Calculated properties

| formula | symmetry | case | experimental value | theory | theoretical E$_{gap}$ [eV] |
|---|---|---|---|---|---|
| As$_{2}$Se$_{3}$ (diarsenic triselenide) | R$\bar{3}$m, no. 166 | two-dimensional structure, 2 ML | bulk As2Se3 (amorphous): optical gap = 1.7 eV (optical absorption edge) | HSE | 0.85 |